First-principles data

## Sr3As4 (Fdd2)
r²SCAN+rVV10 results
bulk modulus: 43 GPa

## barium digermanate (BaGe$_2$O$_5$) (C2/c)
r²SCANh results
formation energy: -2.17 eV per atom

## LaIr2 (Fd-3m)
r²SCAN results
bulk modulus: 187 GPa

## YCuTe$_2$ (yttrium copper telluride) (P3m1), temperature: 300
Boltzmann equation in r²SCAN+rVV10 results
mean lattice thermal conductivity at 300 K by the Boltzmann equation in r2SCAN: 4.14 W/(m K)
lattice thermal conductivity in its worst direction at 300 K by the Boltzmann equation in r2SCAN: 3.26 W/(m K)
ratio of the best direction's lattice thermal conductivity to the worst's at 300 K by the Boltzmann equation in r2SCAN: 1.41
mean width of the phonons, as a share of their frequency, at 300 K by the Boltzmann equation in r2SCAN: 1.84 %
share of the lattice thermal conductivity that is tunnelling between modes at 300 K by the Boltzmann equation in r2SCAN: 2.04 %